Calculations on K2PaTeO6 (space group P4mm) with DFT-r2SCAN yield an unscreened plasma energy of the conduction electrons of 1.83 eV, a minimum unscreened plasma energy over polarizations of 1.13 eV, a lowest bulk plasmon energy of 1.31 eV, an onset of interband transitions of 3.60 eV, a width of the transparency window above the plasmon of 2.62 eV and a solar absorptance αs (opaque) of 81 %. With r2SCAN+rVV10 shifted to the HSE06 gap, we obtain for CaGaNpCl6 (calcium gallium neptunium chloride) (space group P-31c) a long-wavelength limit of the optical refractive index n∞ of 1.76, an optical dielectric constant of 3.10, an index of refraction n for 589 nm light of 1.79, a zero-frequency electronic birefringence Δn(0) of 0.048, a double refraction for 589 nm light of 0.054 and a V-number of 33.